{"compound": "Ag5SbTe4", "space_group": "C2/m", "method": "PET-MAD-S 1.6 (machine-learned potential)", "bulk modulus [GPa]": 42}